Computed values

| Crystal | System | Theory | Remark | ²⁷Al isotropic hyperfine coupling constant [MHz] | ²⁷Al anisotropic hyperfine constant b (A∥ = a + 2b) [MHz] |
|---|---|---|---|---|---|
| 2H-aluminum nitride | O–O defect pair (O_N–O_N), charge -1, spin 1/2, about C1 symmetry, nucleus: Al with 3 N at 1.94 to 1.98 Å and 1 Al at 2.54 Å, 3.0 Å from the atom with the most spin | DD-PBE0 on HSE06 geometries | this charge is never the stable one; the isotropic part lacks core polarization | -69.8 | 12.4 |